When a (001)-oriented surface of PdNi2Sn4 [C2/m, no. 12] (15.2 Å film) is calculated with r2SCAN meta-GGA, the vacuum work function is 4.37 eV. We ran DFT-LDA on a (110)-oriented surface of Ca5Zn4Ge [P4/mmm, no. 123] (5.1 Å film) and found that its vacuum work function is 1.82 eV. When a (101)-oriented surface of Fe2Al [I4/mmm, no. 139] (13.6 Å film) is calculated with DFT (PBEsol), the vacuum work function is 4.27 eV. We ran HSE06 hybrid DFT on a (110)-oriented surface of MoRu3Si2 [P4/mmm, no. 123] (8.1 Å film) and found that its vacuum work function is 4.76 eV. We ran DFT (PBEsol) on a (10-10)-oriented surface of CaAs [P-62m, no. 189] (11.3 Å film) and found that its vacuum work function is 3.17 eV. We ran vdW-DF2 on the (101) surface of Sc3Pt2In [P4/mmm] (12.6 Å film) and found that its vacuum work function is 4.14 eV. When a (100)-oriented surface of Zr2TaSi2 [P4/mbm, no. 127] (13.7 Å film) is calculated with r2SCAN+SOC, the vacuum work function is 3.70 eV. We ran DFT (PBEsol) on the (110) surface of Zr3Au [P4/mmm] (9.0 Å film) and found that its vacuum work function is 3.92 eV. We ran r2SCAN+SOC on a (010)-oriented surface of PdAg5 [Cmmm, no. 65] (12.0 Å film) and found that its vacuum work function is 4.30 eV. When a (100)-oriented surface of BaGaSbF [P4/nmm, no. 129] (4.8 Å film) is calculated with r2SCAN meta-GGA, the vacuum work function is 3.64 eV. When the (11-20) surface of Zr4C3P [R-3m] (6.7 Å film) is calculated with r2SCAN+SOC, the vacuum work function is 3.30 eV. We ran r2SCAN meta-GGA on a thin film exposing the (010) face of TaWSi (about 9 Å thick ({100} on the underlying tetragonal axes), with Nb for the outermost Ta) and found that its vacuum work function is 3.84 eV.